Crystal, Symmetry, Case, Method, Calculated electronic band gap [eV]
Si4Ge3Sn, Cm, "+2.4% uniaxial strain along [010], other dimensions held", GFN1-xTB (tight binding), 0.00